Computed values

Q: What does RPBE//rev-vdW-DF2 give for the reaction CH2CHCCH* + O* → CHCHCCH* + OH* on Ru(10-15) (remark: not checked against measurements)?
A: The reaction energy (each species adsorbed separately) is 0.27 eV.